{"compound": "one H2 molecule on free-standing monolayer h-BN with a single N vacancy", "system": "the relaxed defect's two sides differ, and one is called the upper, in its physisorption well on the upper side", "method": "r²SCAN+rVV10", "remark": "the molecule can also react with the sheet", "H-H bond length in the molecule [Å]": 0.745, "maximal single-atom displacement in the host sheet [Å]": 0.01, "magnetic moment from the integrated net spin density [Bohr magnetons]": 1}
{"compound": "one H2 molecule on free-standing monolayer 1H-MoS2 with one S vacancy in the upper face", "system": "in its physisorption well on the upper side", "method": "r²SCAN+rVV10", "remark": "the molecule can also react with the sheet", "H-H bond length in the molecule [Å]": 0.744, "maximal single-atom displacement in the host sheet [Å]": 0.00, "magnetic moment from the integrated net spin density [Bohr magnetons]": 0.00}